Calculated properties

PBEsol+U gives the v_{Cr}[0] defect in Cr2K2O7 in C2/c (44-atom supercell) a total spin magnetic moment of the cell of 6 μ_B and a largest local spin magnetic moment μ_spin of 1.823 μ_B.

r2SCAN+D3(BJ) predicts that the v_{Nb}[0] defect (site 2 of 2) in Nb2ZrMgO8 in P2 (48-atom supercell) has a total spin magnetic moment of the cell of 5 μ_B and a largest local spin magnetic moment μ_spin of 1.251 μ_B.

HISS predicts that the (100) surface of LaRhNiP2 in P4/nmm (6.1 Å film) (remark: doubtful) has a work function φ of 3.8 eV.

DFT (PBEsol) gives a neutral Zn vacancy (site 3 of 4) in Mg4Zn4S7Se in Pm (32-atom cell, from the pure elements) a defect formation enthalpy ΔH_f of 4.3 eV.

PET-OMat-S (machine-learned potential) predicts that CaPtAl in P-62m (remark: without LO-TO splitting) has a highest phonon wavenumber at q = 0 (without LO–TO splitting) of 312 cm⁻¹.

PET-MAD-S 1.6 (machine-learned potential) gives SrZrPt2 in P4/mmm a C44 of 27.53 GPa, a Poisson's ratio (Voigt–Reuss–Hill average) of 0.324, a v_L (polycrystal) of 3.554 km/s, a v_t (polycrystal) of 1.813 km/s and a Debye temperature Θ_D from the average sound velocity of 216.4 K.

HSE06 hybrid DFT predicts that the B_{i}[0] defect in Ga3U in Pm-3m (32-atom supercell) has an electronic DOS in a window of about ±0.4 eV centered on the Fermi energy of 0.319 states/eV per atom, a total spin magnetic moment of the cell of 0.000 μ_B and a largest local spin magnetic moment μ_spin of 2.274 μ_B.

LDA (VWN) gives Zr2AuAl3 in R-3m an electronic DOS in a window of about ±0.4 eV centered on the Fermi energy of 0.729 states/eV per atom.